InN<sub>3</sub>Sc<sub>2</sub> (space group P-3m1, trigonal), biaxial ε<sub>∥</sub> = +1.2%, (0001) plane by PBE => a-axis lattice constant 3.286 Å, c 7.802 Å, calculated density 5.618 g cm⁻³, average distance from each atom to its closest neighbor 2.281 Å, shortest center-to-vertex distance in the N coordination polyhedron 2.262 Å, distance from nitrogen to the furthest atom in its first coordination sphere 2.344 Å
CaLa4CdSe8 (space group I-4) by PBE => a-axis lattice constant 8.974 Å, c 9.256 Å, calculated density 5.970 g cm⁻³, average distance from each atom to its closest neighbor 2.946 Å
AlInN<sub>2</sub> (space group R3m, rhombohedral), biaxial ε<sub>∥</sub> = -1%, (0001) plane by PBEsol => a-axis lattice constant 3.268 Å, c 16.48 Å, calculated density 5.551 g cm⁻³, average distance from each atom to its closest neighbor 1.944 Å, shortest center-to-vertex distance in the In coordination polyhedron 2.091 Å, distance from indium to the furthest atom in its first coordination sphere 2.170 Å
BInP<sub>2</sub> (space group P3m1, trigonal), +3% axial strain in the [0001] direction by r²SCAN => a-axis lattice constant 3.620 Å, c 6.506 Å, calculated density 4.218 g cm⁻³, average distance from each atom to its closest neighbor 2.153 Å, shortest center-to-vertex distance in the B coordination polyhedron 1.985 Å, distance from boron to the furthest atom in its first coordination sphere 2.186 Å
HfNbS<sub>4</sub> (space group I-4m2, tetragonal), external pressure of 5 GPa by PBEsol => a-axis lattice constant 4.861 Å, c 9.509 Å, calculated density 5.907 g cm⁻³, average distance from each atom to its closest neighbor 2.433 Å, mean distance d<sub>avg</sub> of the 6 nearest atoms from the Nb site 2.444 Å
AsFe<sub>6</sub>Sn (space group P-6m2, hexagonal), biaxial ε<sub>∥</sub> = -1%, (0001) plane by PBE => a-axis lattice constant 5.293 Å, c 4.321 Å, calculated density 8.374 g cm⁻³, average distance from each atom to its closest neighbor 2.529 Å, shortest center-to-vertex distance in the Fe coordination polyhedron 2.445 Å, distance from iron to the furthest atom in its first coordination sphere 2.848 Å
KMn<sub>2</sub>Na<sub>2</sub>O<sub>4</sub> (space group Cmcm, orthorhombic) by PBE+U => a-axis lattice constant 6.001 Å, unit cell dimension b 8.839 Å, c 10.81 Å
Co<sub>11</sub>LiO<sub>17</sub> (space group R3m, rhombohedral) by PBE+U => a-axis lattice constant 5.679 Å, c 35.21 Å